PBEsol ΔSCF on r2SCAN+rVV10 geometries gives a surface Zn atom (bonded to 3 O, and to N of the adsorbate; 0.1 Å above the adsorbate-free surface's top heavy atom; one of 2 alike) beside the adsorbed product of the step Zr(NMe2)4 → Zr(NMe2)3* + NMe2* on wurtzite (B4) ZnO with a bare (101̄0) surface (coverage 0.75 × 10¹⁴ cm⁻²) (remark: its lab check passed, but had no case like this; the product may have lower forms) a Zn 2p3/2 core-level shift with respect to the substrate line of -0.02 eV.